Si–N bond cleavage in Si(NH2)3-NH2 (silicon nitride cluster model) via acid hydrolysis with aqueous H3O⁺, no further explicit waters, etchant at 1 mol/L, associative path; DLPNO-CCSD(T)/CBS//B3LYP-D4 plus ωB97M-V/SMD solvation (remark: this method missed its lab check; with so few waters the barrier may be far off; ωB97M-V's Si-N barriers are far below those from measured etch rates); maximum Gibbs energy rise from the reactants or any minimum to a later transition state at 25 °C: 66.4 kJ mol⁻¹; log10 k (Eyring, per bond, k in s⁻¹, 25 °C, 1 M etchant): 1.2
NH3-aided breaking of the Si-Si bond by H2O under aqueous conditions in silicon modeled as the cluster SiH2F-SiH3, 3 further explicit waters, etchant at 1 mol/L, an alternative to the lowest path found, associative path; LC-ωPBE-D3(BJ)/SMD//B3LYP-D4 (remark: this method missed its lab check); maximum Gibbs energy rise from the reactants or any minimum to a later transition state at 25 °C: 60.4 kJ mol⁻¹